- cubic Mg6GeO8 in Fm-3m, nitrogen-on-oxygen substitution, site 24e at 0.23 0 0, in the growth that favours it most: r2SCAN with HSE06 band edges formation energy with the Fermi level at midgap 3.30 eV
- half-Heusler TiPtGe in F-43m, (111) surface, ending in Ti over Pt, from the bulk band edges: DFT-HSE06 ionization energy 4.17 eV
- cubic MgHg3S4 in P-43m, manganese-on-magnesium substitution: r2SCAN+rVV10 with HSE06 band edges (remark: Its formation energy is below zero at every Fermi level, so either the crystal takes up this defect in bulk, or a competing phase that would limit it isn't listed) number of unpaired electrons per defect of charge +2 3, number of unpaired electrons per defect of charge +1 4, number of unpaired electrons per defect of charge 0 5
- HfSiO4 in I41/amd, Si on Hf's site next to a vacancy of Hf: DFT-HSE06 (remark: Si_Hf–v_Hf(-4) may not be converged) defect magnetic moment μ in the q = -4 state 0 μ_B